First-principles data

Gd3MoO6 (space group R-3) / PET-OMat-S (machine-learned potential) (remark: without LO-TO splitting) / highest Γ-point phonon frequency 560 1/cm
ZrSnPtTe6 (space group Cm) / r2SCAN+D3(BJ) (remark: without LO-TO splitting) / highest Γ-point phonon frequency 226 1/cm